{"compound": "am-SiO₂ with a surface OH concentration of 4.1 per nm²", "system": "C atom (in C7H9O2Si; bonded to 3 H and O) of the adsorbed product of the step O-SiPh(OMe)2* + H2O → O-SiPh(OH)(OMe)* + MeOH (earlier: SiPh(OMe)3 binds at O-H and loses OMe as MeOH), at a coverage of 0.69/nm²", "method": "r2SCAN+rVV10", "remark": "one small patch, and a learned potential made the glass; the surface is metastable, as it has a lower form; the product may have lower forms", "d_C-H [angstrom]": 1.09, "d_C-O [angstrom]": 1.43, "height along the surface normal, measured from the adsorbate-free slab's topmost heavy atom [angstrom]": 2.5}